Hg₆SeS₅ (P1)
functional: r2SCAN+D3(BJ)
density: 8.144 g/cm3
avg. NN distance rNN: 2.391 angstrom
lattice parameter a: 4.212 angstrom
cell length b: 7.282 angstrom
unit cell dimension c: 10.46 angstrom
mean bond length at the Se site for 2-fold coordination: 2.491 angstrom

ZrSrP₂O₈ (C2/m), lattice parameters set to SrZrAs₂O₈ values
functional: PBE0+SOC
computed lowest direct bandgap: 6.443 eV

NiIrMo₂ (I4/mmm)
functional: PET-OMat-S (machine-learned potential)
G_Hill: 112.4 GPa
Hill Young's modulus EH: 295.5 GPa
C11: 337.8 GPa
C12: 240.3 GPa
C13: 215.4 GPa
C33: 375.1 GPa

chalcopyrite BeGeAs₂
functional: DFT-PBEsol
computed lowest direct bandgap: 0.965 eV